Computed values

Q: What does r2SCAN+rVV10 give for In3AlGa2S3Se3 (Cm) (remark: doubtful: it includes the strain energy of another functional's geometry)?
A: The mixing enthalpy with respect to P3m1 InGaSSe and P3m1 InAlSSe is -2.360 meV per atom.